{"formula": "Pt1 Rb2 Se2", "sg": "Immm, no. 71", "xc": "SevenNet-l3i5 (machine-learned potential)", "volume [Å^3/atom]": 30.6}
{"formula": "Au2ZnCl4", "sg": "I-42m", "xc": "LDA", "enthalpy of formation [eV/atom]": -0.50}